First-principles data

[TPSS] TaLi2PO6 (R3): hole mass (harmonic mean over directions) = 2.563 m_e
[revPBE] TaO2H (P4/mmm), at the lattice parameters of TaO2F (remark: doubtful): hole mass (harmonic mean over directions) = 1.840 m_e
[PBE+D3(BJ)] AlB7N8 (Imm2), at 8 GPa (remark: doubtful): hole mass (harmonic mean over directions) = 1.279 m_e
[PBE+D3(BJ)] beta-lithium aluminum hydride, -1% uniaxial strain parallel to [001]: hole mass (harmonic mean over directions) = 1.058 m_e
[r²SCAN+rVV10] ScInO3 (Cc) (remark: doubtful): hole mass (harmonic mean over directions) = 2.481 m_e
[GGA-PBE] ordered Mg0.25Cd0.75S0.375Se0.625 (Cm), -2% equibiaxial strain in (001): hole mass (harmonic mean over directions) = 0.341 m_e, energy relative to the unstrained cell = 4.977 meV/atom, mean in-plane stress, positive in tension = -1.346 GPa
[PBEsol+D3] Zn4S3O (Cm), +2.4% equibiaxial strain in (010): hole mass (harmonic mean over directions) = 0.359 m_e, energy relative to the unstrained cell = 8.980 meV/atom, mean in-plane stress, positive in tension = 3.462 GPa
[PBE+D3(BJ)] ordered In0.75Ga0.25S (P3m1): hole mass (harmonic mean over directions) = 0.294 m_e
[GGA-PBE] MoW2O9 (P-3m1), +2% equibiaxial strain in (0001) (remark: doubtful: the gap is so narrow that the bands may be inverted): hole mass (harmonic mean over directions) = 1.760 m_e
[PBEsol+U] TaSbO5 (P2/m) (remark: doubtful: the gap is so narrow that the bands may be inverted): hole mass (harmonic mean over directions) = 1.671 m_e
[GGA-PBE] zinc metasilicate (C2/m), under uniaxial strain of +3% in the [010] direction, other dimensions fixed (remark: doubtful): hole mass (harmonic mean over directions) = 1.880 m_e
[r²SCAN] Sc2BiLaO6 (P4/mmm) (remark: doubtful): hole mass (harmonic mean over directions) = 1.610 m_e
[r²SCAN+D3(BJ)] ordered SnS1.75Se0.25 (P3m1): hole mass (harmonic mean over directions) = 0.574 m_e
[r²SCAN+D3(BJ)] AsNbS4 (I-4): hole mass (harmonic mean over directions) = 0.449 m_e
[revTPSS] KSbF6 (P42/mcm) (remark: doubtful): hole mass (harmonic mean over directions) = 6.512 m_e
[GGA-PBE] hafnium(IV) nitride (I-43d) (remark: doubtful): hole mass (harmonic mean over directions) = 1.320 m_e
[r²SCAN+D3(BJ)] ZrAl2SrO6 (P4/mmm), under 4 GPa pressure: hole mass (harmonic mean over directions) = 0.805 m_e
[GGA-PBEsol] SnBaGe3O9 (P-6c2), under 16 GPa pressure: hole mass (harmonic mean over directions) = 3.123 m_e
[GGA-PBE] trigonal lithium niobate: hole mass (harmonic mean over directions) = 2.036 m_e
[TASK] WMo3S6Se2 (Cm), at 3 GPa: hole mass (harmonic mean over directions) = 0.634 m_e
[GGA-PBEsol] La2Na2Si3O10 (I4/mmm), -1.6% equibiaxial strain in (001): hole mass (harmonic mean over directions) = 1.264 m_e, energy relative to the unstrained cell = 6.360 meV/atom, mean in-plane stress, positive in tension = -6.155 GPa
[PBE+D3] calcium carbonate (Pnma), +0.8% equibiaxial strain in (001) (remark: doubtful): hole mass (harmonic mean over directions) = 2.696 m_e
[r²SCAN] ordered CsPbCl1.5Br1.5 (P-4m2), under 4 GPa pressure: hole mass (harmonic mean over directions) = 0.126 m_e
[GGA-PBEsol] ordered GaP0.75As0.25 (Amm2): hole mass (harmonic mean over directions) = 0.185 m_e
[r²SCAN] Sc2NAs (P3m1): hole mass (harmonic mean over directions) = 4.726 m_e
[LDA (VWN)] PtSnS4 (P3m1): hole mass (harmonic mean over directions) = 1.069 m_e
[GGA-PBEsol] HfAl2SrO6 (R32) (remark: doubtful): hole mass (harmonic mean over directions) = 1.935 m_e
[GGA-PBE] ilmenite nickel titanate (R-3), under uniaxial strain of +2.4% in the [1-100] direction, other dimensions fixed (remark: doubtful): hole mass (harmonic mean over directions) = 7.227 m_e
[GGA-PBEsol] thallium carbonate (C2/m), +4.5% equibiaxial strain in (010) (remark: doubtful): hole mass (harmonic mean over directions) = 1.999 m_e
[PBE+D3] rock-salt calcium sulfide (Fm-3m), -1.5% equibiaxial strain in (001): hole mass (harmonic mean over directions) = 0.485 m_e, energy relative to the unstrained cell = 4.963 meV/atom, mean in-plane stress, positive in tension = -2.405 GPa
[GGA-PBEsol] ZnNa6S4 (P6_3mc): hole mass (harmonic mean over directions) = 0.707 m_e
[GLLB-SC] open-framework silicon (Si24) (Cmcm), under 8 GPa pressure: hole mass (harmonic mean over directions) = 0.315 m_e; vs lab value: Si (Fd-3m) at ambient pressure: hole mass 0.49 m_e (300 K)